First-principles data

1. Mg-Ti-Ir-Pt compound MgTiIrPt (I-4m2), (100) facet, 4.1 Å film: PBEsol work function φ 4.26 eV
2. Sn2Te2Se, 2D form: r²SCAN work function φ 4.93 eV
3. Ir-Rh-In compound IrRh2In4 (R-3m), (10-11) facet, 7.7 Å film: HSE06 work function φ 3.99 eV
4. IrB (iridium monoboride), (11-20)-oriented film, about 14 Å thick, with Rh for the outermost Ir: r²SCAN work function φ 5.04 eV
5. Rh-Zn compound Rh2Zn (I4/mmm), (001) facet, 5.5 Å film: PBEsol work function φ 5.20 eV
6. Pd-Cu-Sn compound PdCuSn (I4/mmm), (001) facet, 13.5 Å film: HSE06 work function φ 4.61 eV
7. scandium nickel silicide (Sc2Ni3Si) (P63/mmc), (10-10) facet, 8.6 Å film: r2SCAN+rVV10 work function φ 3.75 eV
8. Au-Sn compound AuSn, (110)-oriented film, about 15 Å thick, with Ag for the outermost Au: r²SCAN work function φ 4.15 eV